First-principles data

Ti5Cr2N7 in C2/m, C2/m order with 48% unlike pairs / SevenNet-0 (machine-learned potential) / energy relative to the C2/m order with 38% unlike pairs -2.228 meV/atom
Sc5In2N7 in C2/m, C2/m order with 48% unlike pairs / DFT (PBE) / energy relative to the C2/m order with 38% unlike pairs 6.832 meV/atom